{"formula": "single Mo-for-Ti substitution 0.6 Å deep in the Si/Ti-terminated C54-TiSi2(131) slab", "case": "c > b > a cell setting", "xc": "BEEF-vdW on rescaled rev-vdW-DF2 geometries", "remark": "the same calculation in rev-vdW-DF2 missed its lab check on pure metals", "formation energy of substitutional Mo on the Ti site (referenced to the elemental solids) [eV]": 0.08, "segregation energy E_seg with respect to the same type of site at a depth of 4.6 Å (negative if this site is favoured) [eV]": -0.05}